With r2SCAN meta-GGA, we obtain for the recoil ejection of Si from the surface of p(2×2) buckled-dimer model of the bare Si0.5Ge0.5(100) surface (primary knock-on atom Si, 0.88 Å deeper than the outermost atom, 3 Si–Ge bonds to the slab, directed along the normal toward vacuum, 1.22 nm² cell, 0 K) a mean length of its Si-Ge bonds to the surface (before the kick) of 2.39 Å.